NbMoO4 [I-4m2] | DFT (PBEsol) | density of states within about 0.2 eV of the Fermi energy 0.264 states/eV per atom | polycrystalline shear modulus in the Voigt-Reuss-Hill approximation 109.6 GPa | VRH Young's modulus 279.4 GPa | elastic stiffness coefficient c11 705.8 GPa | elastic stiffness coefficient c12 98.03 GPa | elastic stiffness coefficient c13 34.18 GPa
Mg2Ag3In [P-3m1], (10-10) surface, 16.2 Å film | DFT (PBEsol) | density of states within about 0.2 eV of the Fermi energy 0.312 states/eV per atom
Ca₃Mg₂Zn₂, thin (100)-oriented layer, ca. 11 Å thick, in the ordered crystal's own setting, outermost Mg sites occupied by In | DFT (LDA) | density of states within about 0.2 eV of the Fermi energy 0.873 states/eV per atom
Pt₅Al [C2/m], (100) slab, 22.9 Å thick | DFT (r2SCAN) | density of states within about 0.2 eV of the Fermi energy 0.772 states/eV per atom
La3Ir, (100) film, about 11 Å thick, with Y for the outermost La | DFT (r2SCAN) | density of states within about 0.2 eV of the Fermi energy 1.230 states/eV per atom
4Ha-TaSe₂, two-dimensional crystal, 1-layer slab | GAM | density of states within about 0.2 eV of the Fermi energy 0.797 states/eV per atom
Mg₂LaAs₂ [P3̄m1], (112̄0) slab, 10.9 Å thick | DFT (PBEsol) | density of states within about 0.2 eV of the Fermi energy 0.411 states/eV per atom
Ta2Ni5 [Ibam], (010) surface, 10.9 Å film | DFT (r2SCAN) | density of states within about 0.2 eV of the Fermi energy 0.882 states/eV per atom
Ca₂GaAl₂ [C2/m], (010) slab, 6.7 Å thick | DFT (LDA) | density of states within about 0.2 eV of the Fermi energy 0.501 states/eV per atom
BaMg₅Ga₂ [Immm] | mBEEF | density of states within about 0.2 eV of the Fermi energy 0.395 states/eV per atom
ScHfIr₂ [P4/mmm], (110) slab, 4.4 Å thick | r2SCAN+SOC (remark: doubtful) | density of states within about 0.2 eV of the Fermi energy 0.657 states/eV per atom
AgSn₅ [Cmmm] | MS-B86bl | density of states within about 0.2 eV of the Fermi energy 0.478 states/eV per atom
Fe₃Al₂ [Fdd2], (010) slab, 6.1 Å thick | DFT (PBEsol) (remark: doubtful: the cells may differ in a second way, such as a distortion that only some of them made, so their differences needn't come from the stated change) | density of states within about 0.2 eV of the Fermi energy 0.923 states/eV per atom | spin polarisation of the electronic states near the Fermi level -23.70 % | largest atomic spin magnetic moment 2.143 μ_B
MgZrPd₂, thin (110)-oriented layer, thickness ≈ 9 Å, Ga substituted for the outermost Mg | hybrid DFT (HSE06) (remark: doubtful) | density of states within about 0.2 eV of the Fermi energy 0.444 states/eV per atom
Ge₃Se₄ [C2/m], (110) slab, 7.1 Å thick | DFT (LDA) | density of states within about 0.2 eV of the Fermi energy 0.344 states/eV per atom
TiNbMo₅ [Fmm2], (100) slab, 7.9 Å thick | hybrid DFT (HSE06) | density of states within about 0.2 eV of the Fermi energy 0.766 states/eV per atom